{"formula": "the aqueous cleavage of the Ge-Si bond of Ge(SiH3)F2-SiH3 (a cluster model of SiGe) by F⁻", "case": "3 further explicit waters, etchant at 1 mol/L, associative path", "xc": "ωB97M-V/SMD//B3LYP-D4", "remark": "this method missed its lab check; B3LYP-D4 and ωB97M-V disagree, so the saddle may be misplaced; ωB97M-V's barriers for Ge and SiGe are far above those from measured etch rates", "gas-phase electronic part of the Gibbs energy barrier at 25 °C [kJ/mol]": 23.9, "continuum solvation part of the Gibbs energy barrier at 25 °C [kJ/mol]": 41.9, "zero-point part of the Gibbs energy barrier at 25 °C [kJ/mol]": 6.6, "thermal enthalpy part of the Gibbs energy barrier at 25 °C [kJ/mol]": -2.3, "entropic (-TΔS) part of the Gibbs energy barrier at 25 °C [kJ/mol]": 61.4}
{"formula": "SiO2 in the amorphous state", "case": "one CH4 molecule, lowest-energy site in one cell, centered 3.24 Å from the nearest atom of the pristine glass, shortest contact H–O 2.65 Å", "xc": "rev-vdW-DF2 on r2SCAN+rVV10 geometries", "remark": "not checked against measurements; a learned potential made the glass", "solution energy (from the free gas, negative if bound) [eV]": -0.29}
{"formula": "B3-type Ga0.75Sc0.25N with Gd at 16.7% cation-site occupancy", "case": "σ = 0, single SQS configuration, Ga28Sc12Gd8N48", "xc": "r2SCAN+rVV10", "mean Bader charge of Ga [e]": 1.60, "mean Bader charge of Sc [e]": 1.87, "mean Bader charge of Gd [e]": 1.85, "mean Bader charge of N [e]": -1.71}
{"formula": "x = 1.75 composition of a-SiOₓ modeled by Si40O70", "case": "reaction Si-Si + HF → Si-F + H-Si of one molecule with one Si-Si bond, one typical site, d(Si–Si) = 2.38 Å, attacked Si bound to 3 O + 1 Si, leaving Si to 3 O + 1 Si, ∠(attacked–leaving–neighbor) = 109°, 110°, 117°", "xc": "r2SCAN+rVV10", "remark": "the glass is a bond-switching model; other bonds change too", "zero-point correction to the transition-state energy (relative to the free gas and the empty glass) [eV]": -0.04}
{"formula": "Si–O bond cleavage by aqueous HF2⁻ at SiF2-O in the SiF2O(SiH2O) ring (a cluster model of strained SiO2)", "case": "extra explicit waters: 3, etchant: 1 M, mechanism: associative", "xc": "PBE0-D3(BJ)/SMD//B3LYP-D4", "remark": "this method missed its lab check; no saddle was found, so a constrained structure stands in for it", "Gibbs energy of the first transition state relative to the separated reactants (Si-O forms, 25 °C) [kJ/mol]": 32.3}
{"formula": "gaseous AlMe2(OiPr)", "case": "name: isopropoxodimethylaluminium (DMAI)", "xc": "binary-encounter-Bethe (BEB) theory on Hartree-Fock orbitals with an ωB97M-V threshold", "remark": "not checked against measurements", "total electron-impact ionization cross section at 10 eV [Å²]": 0.0423, "total electron-impact ionization cross section at 12 eV [Å²]": 0.397, "total electron-impact ionization cross section at 15 eV [Å²]": 1.74, "total electron-impact ionization cross section at 20 eV [Å²]": 5.88, "total electron-impact ionization cross section at 30 eV [Å²]": 11.9, "total electron-impact ionization cross section at 50 eV [Å²]": 16.9}
{"formula": "H–Ru pair (neutral atoms, isolated)", "case": "lowest electronic state located, positive if the negative end points away from Ru", "xc": "scalar-relativistic r2SCAN", "dipole moment (1.2 Å apart) [D]": 1.39, "dipole moment (1.3 Å apart) [D]": 1.57}
{"formula": "HI(a) + F(a) → HF(a) + I(a) on W(110)", "xc": "rev-vdW-DF2", "I-H distance in the transition state (breaking bond) [Å]": 1.73, "H-F distance in the transition state (forming bond) [Å]": 1.53, "magnitude of the transition state's imaginary frequency (rigid slab) [cm-1]": 404, "net Bader charge on the adsorbate in the transition state [e]": -0.62, "zero-point correction to the forward barrier [eV]": -0.01}